Calculated properties

## Ga4BAs4Sb (R3m, rhombohedral)
MACE-MPA-0 (machine-learned potential) results
remark: without LO-TO splitting
top zone-centre optical mode: 446 cm^-1

## C6H2F4O2 (P2_1/c, monoclinic), +3% equibiaxial strain in (010)
rVV10 results
remark: without LO-TO splitting
top zone-centre optical mode: 3319 cm^-1

## MgYAu2 (Amm2, orthorhombic)
WC results
remark: doubtful: it relaxed to a cell whose proportions differ from the given one's by over 8%; without LO-TO splitting
top zone-centre optical mode: 213 cm^-1

## Y6ScInN8 (C2/m, monoclinic)
SevenNet-0 (machine-learned potential) results
remark: without LO-TO splitting
top zone-centre optical mode: 546 cm^-1

## U2Cu4P5 (I4/mmm)
PET-OMat-S (machine-learned potential) results
remark: without LO-TO splitting
top zone-centre optical mode: 350 cm^-1

## ZrAgF6 (Fm-3m, cubic)
SevenNet-l3i5 (machine-learned potential) results
remark: without LO-TO splitting
top zone-centre optical mode: 647 cm^-1

## Sn3Ge12Si (P3m1, trigonal)
GFN1-xTB (tight binding) results
remark: without LO-TO splitting
top zone-centre optical mode: 341 cm^-1

## CaNiSi2 (R-3m)
HISS results
remark: without LO-TO splitting
top zone-centre optical mode: 351 cm^-1

## Ge7S3SeTe3 (R3m, rhombohedral)
SevenNet-0 (machine-learned potential) results
remark: without LO-TO splitting
top zone-centre optical mode: 218 cm^-1

## TaW7 (Cmmm, orthorhombic)
GFN1-xTB (tight binding) results
remark: without LO-TO splitting
top zone-centre optical mode: 252 cm^-1

## K4HClBr2 (P2/m, monoclinic)
PET-OMAD-S (machine-learned potential) results
remark: without LO-TO splitting
top zone-centre optical mode: 468 cm^-1

## cubic Laves phase YCo2 (Fd-3m)
DFT (PBEsol) results
remark: without LO-TO splitting
top zone-centre optical mode: 252 cm^-1

## Ti2RuNi2Si5 (P4/mmm, tetragonal)
PET-OMat-S (machine-learned potential) results
remark: without LO-TO splitting
top zone-centre optical mode: 407 cm^-1

## TiRu6Al (Pmm2, orthorhombic)
PET-OMat-S (machine-learned potential) results
remark: without LO-TO splitting
top zone-centre optical mode: 321 cm^-1

## TiCoCuAl (F-43m, cubic)
PET-OMat-S (machine-learned potential) results
remark: without LO-TO splitting
top zone-centre optical mode: 309 cm^-1

## Ta6CuAu (P4/mmm, tetragonal)
PET-OMAD-S (machine-learned potential) results
remark: without LO-TO splitting
top zone-centre optical mode: 182 cm^-1

## MgZnO2 (R3m)
DFT (r2SCAN) results
remark: without LO-TO splitting
top zone-centre optical mode: 630 cm^-1

## AlNbCN (C2/m, monoclinic)
MACE-MPA-0 (machine-learned potential) results
remark: without LO-TO splitting
top zone-centre optical mode: 589 cm^-1

## Cu5Co6Ga (Cmmm, orthorhombic)
MACE-MPA-0 (machine-learned potential) results
remark: without LO-TO splitting
top zone-centre optical mode: 247 cm^-1

## ZnSiO3 (Pnma, orthorhombic)
SevenNet-l3i5+D3(BJ) (machine-learned potential) results
remark: without LO-TO splitting
top zone-centre optical mode: 774 cm^-1

## Sr2Ag2PSb (P-6m2)
MACE-MPA-0 (machine-learned potential) results
remark: without LO-TO splitting
top zone-centre optical mode: 181 cm^-1

## urea phase IV (CH4N2O), P = 1 GPa
PET-MAD-S 1.6+D3(BJ) (machine-learned potential) results
remark: without LO-TO splitting
top zone-centre optical mode: 3606 cm^-1

## Ni2AgCu2 (I4mm, tetragonal)
PET-OMat-S (machine-learned potential) results
remark: without LO-TO splitting
top zone-centre optical mode: 259 cm^-1

## C2H6N4Se2 (P21/c)
r2SCAN+D3(BJ) results
remark: without LO-TO splitting
top zone-centre optical mode: 3403 cm^-1